First-principles data

* LaGaO3 (space group Imma), +1.5% biaxial strain in the (010) plane: GGA-PBEsol lattice constant a 5.548 Å, lattice constant b 7.631 Å, lattice constant c 5.614 Å, density 7.171 g/cm³, mean distance to the nearest neighbour 2.063 Å, shortest distance from La to its first shell of neighbours 2.390 Å [experimental value: unstrained LaGaO3 (perovskite, Pnma): density = 7.208 g/cm³ (from unit-cell volume)]